Compound, Case, Method, Remark, "lg of the uptake rate on TiN(100) relative to that on SiO2, at 150 °C"
clean TiN(100) versus amorphous SiO2 with a surface OH density of 4.1 per nm², "initial uptake of HfCl4 after the inhibitor 3-hexyne (100 Pa; a layer with a one-molecule gap in each cell wherever it stays), gas-phase precursor at a pressure of 10 Pa", transition-state theory on optB88-vdW//r2SCAN+rVV10 (no better than guessing on published processes), "r2SCAN+rVV10 missed its lab check on sticking probabilities; first steps on ideal surfaces, not a film's selectivity; one patch of a glass that a learned potential made; the slab has a lower form; this approach missed its lab check on selectivity; uptake on TiN(100) may be too high", 0.0